1. CH3NC(CH3)NCH2* on Ir(111): r2SCAN+rVV10//rev-vdW-DF2 (remark: the same calculation in rev-vdW-DF2 missed its lab check on binding energies) harmonic Gibbs free energy of adsorption at 10 Pa and 200 °C -2.23 eV, harmonic Gibbs free energy of adsorption at 10 Pa and 300 °C -1.92 eV, harmonic Gibbs free energy of adsorption at 10 Pa and 400 °C -1.61 eV
2. cobalt silicide CoSi (P213, No. 198), (110) slab, outer planes as cut: Co/Co/CoSi/Si at depths of 0.0/0.2/0.9/1.5 Å: r2SCAN+rVV10//rev-vdW-DF2 (remark: not checked against measurements) work function φ 4.43 eV [lab value: CoSi (P213): work function 4.87 eV (polycrystal)]
3. a-SiO2 functionalized with OH at 4.1 groups/nm², Cl atom (in ClHHfO; bonded to Hf; accepting an H bond from O) of the adsorbed product of the step (O)2HfCl2* + H2O → (O)2HfCl(OH)* + HCl (earlier: HfCl4 binds at O-H and loses Cl as HCl, then the grafted group loses Cl as HCl to another O-H), adsorbate coverage of 0.69 per nm²: PBEsol ΔSCF on r2SCAN+rVV10 geometries (remark: its lab check passed, but had no case like this; one small patch, and a learned potential made the glass; the surface is metastable, as it has a lower form; the product may have lower forms) Cl 2p3/2 core-electron binding energy (CEBE) from the adsorbate-free substrate's vacuum level on a scale anchored to one measured line 205.07 eV
4. clean Mo(110), reaction Mo(NtBu)2(NMe2)2 → Mo(NtBu)2(NMe2)* + NMe2* (Mo(NtBu)2(NMe2)2 = bis(tert-butylimido)bis(dimethylamido)molybdenum) at a full inhibitor layer of butanethiol (bound by BuSH → C4H9S* + ½ H2; 5.9 per nm²), less one molecule per cell,, in-plane cell area 1.54 nm², pressure of the gas 10 Pa: transition-state theory on r2SCAN+rVV10 (remark: not checked against measurements; a structure isn't fully relaxed; a surface atom is drawn up, over an unknown barrier; from a constrained structure, not a true saddle; its electronic state is in doubt; with estimated vibrations) Arrhenius activation energy for reaction from the adsorbed state (250 °C) 5.78 eV, base-10 logarithm of the Arrhenius A factor for reaction from the adsorbed precursor state in s⁻¹ at 250 °C 8.5, log10 of the rate constant from the adsorbed state in s⁻¹ at 250 °C -47.2, log10 of the reactive sticking coefficient at 250 °C -61.1
5. breakdown of SiH3OH already adsorbed on ruthenium (10-15) into SiH3* and OH*: harmonic transition-state theory on rev-vdW-DF2 (remark: this method missed its lab check on barriers; it probably has a faster way to split; only an estimate, as no saddle converged; a reactant or product has no intact minimum) base-10 logarithm of the per-site reverse rate constant in s⁻¹ at 300 °C and unit coverages 2.8
6. aqueous cleavage of the B-O bond of B(OH)2-OSi(OH)3 (a cluster model of borosilicate glass) by HO2⁻ (keeping its O-O bond), associative pathway, 3 additional explicit waters, etchant concentration 1 mol/L: B3LYP-D4/C-PCM (remark: this method missed its lab check) ΔG(lower → upper point) at T = 25 °C using the barrier-determining pair from ωB97M-V 50.0 kJ/mol
7. RhAl intermetallic (Pm-3m, No. 221), V_Al–B complex, B coordination: 4 Rh + 1 Al: r2SCAN+rVV10 on rescaled r2SCAN geometries (remark: not checked against measurements) ZPE-uncorrected E_bind(B_i–vacancy) with attraction taken as positive 2.99 eV, energy released when the vacancy captures an interstitial B atom (positive if exothermic, with r²SCAN zero-point correction) 3.05 eV
8. O vacancy with 2 F added, near the interface between amorphous SiO2 and the amorphous InGaZnO4 beneath it (model 2), 0.5 Å from interface 1 on the amorphous InGaZnO4 side: r2SCAN (remark: one site in one model; includes a wider rearrangement of the stack; not checked against measurements) binding energy against dissociation into 2 free F atoms (positive = bound), with charge 0 conserved 11.10 eV